Compound & System & Theory & Remark & Result \\
\hline
α-cristobalite SiO2(101) with 4.9 single silanols per nm² & band of the antisymmetric Hf-O stretch of O bonded to C and Hf (one mode per cell) at the reacting site after the step O-H* + Hf(OMe)4 → O-Hf(OMe)3* + MeOH, 1.6 nm² cell & PBEsol & the product may have lower forms & ⟨d⟩ of the stretching bonds 1.989 Å \\
otherwise hydrogen-terminated Si(110) surface & band of the symmetric Ge-H stretch of GeH3 bonded to Si (one mode per cell) at the reacting site after the step GeH4(g) → GeH3* + H* (at two bonded surface atoms (bare Si and bare Si)), supercell cross-section 1.3 nm² & rev-vdW-DF2 & the product may have lower forms & ⟨d⟩ of the stretching bonds 1.545 Å \\
Si$_{3}$N$_{4}$(0001) (β phase, clean surface) & band of the C-C stretch of CH3 bonded to C (mixed with the rock of CH3 bonded to C; the lower in wavenumber of 2 such; one mode per cell) at the reacting site after the step Hf(NEtMe)4 → Hf(NEtMe)3* + NEtMe*, supercell cross-section 1.5 nm² & rev-vdW-DF2 & the product may have lower forms & ⟨d⟩ of the stretching bonds 1.531 Å \\
hydroxylated α-Al2O3(0001), with 15.3 bridging OH per nm² & band of the C-H stretch of CH bonded to two C and Hf (the lower in wavenumber of 2 such; one mode per cell) at the reacting site after the step O-H* + Hf(MeCp)2Me(OMe) → O-Hf(MeCp)2(OMe)* + CH4, 1.4 nm² cell & PBEsol & the product may have lower forms & ⟨d⟩ of the stretching bonds 1.101 Å \\
pristine Ru(0001) & band of the symmetric Ru-O stretch of O bonded to C and three Ru (mixed with the skeletal bend at Ru bonded to O and 9 Ru; motion of the slab's own bonds; one mode per cell) at the reacting site before the step OMe* + H* → MeOH (earlier: MeOH dissociates at a bond to H), supercell cross-section 1.0 nm² & r2SCAN+rVV10 & - & ⟨d⟩ of the stretching bonds 2.142 Å; longitudinal interatomic force constant (Cartesian IFC) of the bond 5.3 eV/Å²; contribution of the assigned motion to the band 57 % \\
bare AlN(10-10) & band of the Mo-O stretch of O bonded to Mo (one mode per cell) at the reacting site after the step MoO2Cl2 → MoO2Cl* + Cl*, supercell cross-section 0.9 nm² & r2SCAN+rVV10 & the product may have lower forms & ⟨d⟩ of the stretching bonds 1.675 Å; longitudinal interatomic force constant (Cartesian IFC) of the bond 51.0 eV/Å² \\
hydroxylated ($\bar{1}$11) face of monoclinic-phase HfO$_{2}$ with singly coordinated OH at 2.3 nm⁻² and bridging OH at 2.3 nm⁻² & band of the O-H stretch of OH bonded to Hf (one mode per cell) at the reacting site after the step Mo(CO)6 → Mo(CO)5* + CO, supercell cross-section 1.3 nm² & rev-vdW-DF2 & the product may have lower forms & ⟨d⟩ of the stretching bonds 0.972 Å \\